| formula | symmetry | case | functional | remark | VBM depth below vacuum [eV] | lab value |
|---|---|---|---|---|---|---|
| gamma-InSe | R3m | sheet, 2 layers | PBE+D3 | - | 5.63 | - |
| ScAgP$_{2}$S$_{6}$ | P$\bar{3}$1c | two-dimensional (2D) nanosheet, 2 ML | r²SCAN | - | 6.36 | - |
| hexagonal CdTe | - | (10$\bar{1}$0) facet, 8.1 Å slab | AM05 | - | 5.35 | CdTe (F-43m): ionisation energy 5.72 eV |
| GeSiO$_{4}$ | C222$_{1}$ | (110) facet, 15.0 Å slab | vdW-DF-cx | - | 8.20 | - |
| ZnGeN$_{2}$ | R3m | (11$\bar{2}$0) facet, 8.0 Å slab | PBE | - | 5.50 | - |
| Mg2AsCl | R3m | (11-20) surface, 4.4 Å film | PBE+D3 | - | 5.44 | - |
| zincblende BP | F$\bar{4}$3m | (110) facet, 8.0 Å slab | PBEsol | - | 5.68 | - |
| SnBiSbTe4 | R3m | sheet, 1 layer | rev-vdW-DF2 | - | 5.21 | - |
| GeSb$_{2}$SeTe$_{3}$ | - | two-dimensional (2D) nanosheet | PBE+D2 | doubtful | 4.35 | - |
| RbBH$_{4}$ | - | (001)-oriented film, slab thickness of about 10 Å, indexed in the ordered cell, H atoms nearest the surface replaced with Cl | optB88-vdW | - | 3.63 | - |
| AsSbBr3I3 | - | sheet | PBE0@PBE | doubtful | 7.69 | - |
| WSSe | P$\bar{3}$m1 | two-dimensional (2D) nanosheet, 4 ML | LDA | - | 5.89 | - |
| MgCd$_{4}$STe$_{4}$ | Cm | (010) facet, 6.9 Å slab | PBE | - | 5.48 | - |
| chalcostibite CuSbS$_{2}$ | Pnma | (100) facet, 12.0 Å slab | HSE06 | - | 5.63 | CuSbS2 (Pnma): ionisation energy 4.98 eV (surface cleaned in vacuo, no thermal treatment, Sb- and S-rich surface, XPS) |
| wurtzite AlP | P63mc | (11-20) surface, 7.8 Å film | r²SCAN | - | 6.14 | - |
| ilmenite CdSnO$_{3}$ | R$\bar{3}$ | (11$\bar{2}$0) facet, 8.2 Å slab | PBEsol | - | 6.90 | - |
| Mo$_{2}$S$_{3}$Se | P2$_{1}$/m | two-dimensional (2D) nanosheet, 2 ML | LDA | - | 5.87 | - |
| ZnSnS$_{2}$ | R3m | two-dimensional (2D) nanosheet, 3 ML | rev-vdW-DF2 | doubtful | 5.66 | - |
| BiSbSeTe$_{2}$ | R3m | two-dimensional (2D) nanosheet, 1-layer slab | optB88-vdW | doubtful | 4.47 | - |
| α-quartz GeO$_{2}$ | P3$_{2}$21 | (0001) facet, 5.7 Å slab | PBEsol | - | 8.14 | - |
| Ge$_{2}$SiC | P3m1 | (11$\bar{2}$0) facet, 3.5 Å slab | PBE | - | 4.91 | - |
| akimotoite (MgSiO$_{3}$) | - | (11$\bar{2}$0) facet, 9.4 Å slab | HSEsol | - | 7.88 | - |
| GaTe | R3m | two-dimensional (2D) nanosheet, 3 ML | PBE+D3(BJ) | doubtful | 4.71 | GaTe (C2/m): ionisation energy 4.95 eV |
| As$_{2}$O$_{3}$ | Fdd2 | two-dimensional (2D) nanosheet, 2 ML | PBE+D3(BJ) | - | 6.05 | - |
| AgTlTe | Pnma | (010) facet, 4.9 Å slab | PBE | - | 3.71 | - |
| GaAl$_{3}$N$_{4}$ | P3m1 | (11$\bar{2}$0) facet, 7.9 Å slab | rSCAN | - | 5.95 | - |
| LuSc$_{2}$N$_{3}$ | Immm | (010) facet, 9.2 Å slab | PBE | - | 3.35 | - |
| InAlPSb | P3m1 | (11-20) surface, 4.3 Å film | PBE | - | 5.27 | - |
| TlGaSeTe | P4/mbm | (100) facet, 12.7 Å slab | HSE06@PBE | - | 5.79 | - |
| Sc2InAlN4 | C2/m | (010) surface, 6.4 Å film | LDA | - | 4.05 | - |
| Cs4PBr | R-3m | (11-20) surface, 15.6 Å film | PBE | - | 1.94 | - |
| Cs2PdF6 | Fm-3m | (110) surface, 9.5 Å film | PBEsol | - | 7.14 | - |